{"compound": "rock-salt TiN", "method": "PBEsol", "a [Å]": 4.204, "volumetric mass density [g cm⁻³]": 5.530, "average nearest-neighbor distance [Å]": 2.102, "experiment": "a = 4.235 Å (NaCl type), density = 5.43 g/cm³ (theoretical (fully dense) value)"}